Computed values

[r2SCAN+rVV10] F-adsorbed Ir(100) (θ = 13.6 F/nm², initially adsorbate-free surface), removal of one surface atom as IrF(g), A = 1.18 nm² per surface cell (remark: not checked against measurements; an upper bound): removal energy (at the easiest site found, with any ligands taken from the surface) = 6.76 eV
[ωB97M-V/SMD//B3LYP-D4] second transition state for Si–O bond cleavage in Si(OH)F2-OSiH3 (SiO2 cluster model) by H3PO4 in aqueous solution, 2 further explicit waters, etchant at 1 mol/L, associative path; at this point: H transfer: Si-O Wiberg bond order (bond to the leaving group) = 0.46, intrinsic atomic orbital charge on the central Si = 1.98 e, intrinsic atomic orbital charge on the leaving O = -0.91 e
[transition-state theory on r2SCAN+rVV10] single Cu adatom on the Ta(110) surface whose outermost layer is one-quarter Bi (remark: not checked against measurements; the search for paths was incomplete; a lower route may have been missed; the adatom is metastable, as it's lower once it enters or rearranges the surface; a saddle lies slightly off the traced path; probably depends on the cell's size; the added element's arrangement is assumed): rate per path of hopping in the easiest direction (25 °C) = 0.14 s⁻¹, rate per path of hopping in the easiest direction (100 °C) = 68 s⁻¹, rate per path of hopping in the easiest direction (250 °C) = 79000 s⁻¹, rate per path of hopping in the easiest direction (400 °C) = 4e+06 s⁻¹
[r2SCAN on HSE06 geometries] bixbyite yttrium sesquioxide, F-N pair (FO–NO), charge +1, spin 1/2, about C1 symmetry, nucleus: N with 4 Y at 2.31 to 2.48 Å, part of the defect and with the most spin (remark: in a test radical the isotropic part was over 25% off the all-electron value): isotropic ¹⁴N hyperfine coupling a = 36.8 MHz, axial ¹⁴N hyperfine coupling b (A∥ = a + 2b) = 35.9 MHz